Q: What does HSE06+D3(BJ) give for a tungsten vacancy near the interface of h-BN on monolayer WSe2 (3.2 Å into monolayer WSe2 from interface 2, site bonded to 6 Se) (remark: one site in one model; includes a wider rearrangement of the stack; the carrier is trapped on other atoms nearby; not converged with the cell's size; this method missed its lab check)?
A: The vertical level above valence band of monolayer WSe2 (charge -1 to -2) is 1.33 eV, the relaxation energy after the vertical transition (charge -1 to -2) is 0.11 eV, the vertical level above valence band of monolayer WSe2 (charge -2 to -1) is 1.14 eV, the relaxation energy after the vertical transition (charge -2 to -1) is 0.09 eV and the mass-weighted displacement ΔQ between the charge states (-1/-2) is 2.9 amu^½ Å.